| compound | symmetry | functional | result |
|---|---|---|---|
| GaCa₂N | Cmcm | r2SCAN+rVV10 | mass density 3.39 g/cm^3; formation energy ΔE_cp relative to the most competing phases 56 meV per atom; cohesive energy E_c 3.86 eV atom⁻¹; Fermi-level density of states 0.31 per eV per atom |
| Sb₂O₆Te | P2₁ | r2SCAN, static, by perturbation theory | static Kurtz–Perry coefficient d_KP 3.66 pm/V; static second-harmonic d coefficient for like polarizations in the most favorable direction 5.54 pm/V |
| CdLaGeO | P4/nmm | a learned potential, on a structure that the potential relaxed and DFT didn't | equilibrium volume V_0 from ML force field relaxation only (no DFT relaxation) 20.78 Å³/atom; MLFF formation energy E_form of the MLFF-optimised structure without DFT re-optimisation -1.701 eV atom⁻¹; machine-learned force field energy above the hull of competing phases (MLFF-optimised geometry, not optimised by DFT) 74 meV per atom |
| SnZn₃Y₂ | P3m1 | DFT-r2SCAN | ΔH_f -0.57 eV atom⁻¹ |